Simulation summary

* K2In3 (space group I4/mmm): r2SCAN+D3(BJ)-ATM volume per atom 35.1 Å³/atom
* SrZn2Sn2 (space group P21/m): r2SCAN+SOC volume per atom 24.3 Å³/atom
* Co2AuAl4 (space group Imm2): MACE-MPA-0 (machine-learned potential) (remark: doubtful: it relaxed to a cell whose proportions differ from the given one's by over 8%) volume per atom 13.8 Å³/atom
* TiTaRe3 (space group Fmm2): r2SCAN meta-GGA volume per atom 15.5 Å³/atom
* Zr5Ge3 (space group P63/mcm), -1% biaxial strain parallel to (0001): r2SCAN meta-GGA volume per atom 19.5 Å³/atom
* Li3TaSSe3 (space group R3m): r2SCAN0 volume per atom 30.0 Å³/atom
* HgZn4S2Te3 (space group R3m): r2SCAN meta-GGA volume per atom 26.1 Å³/atom
* C12H12Br2Cl2AuN2 (space group P-1), uniaxial strain ε = -1.2% along [100]: r2SCAN+D3(BJ) volume per atom 12.3 Å³/atom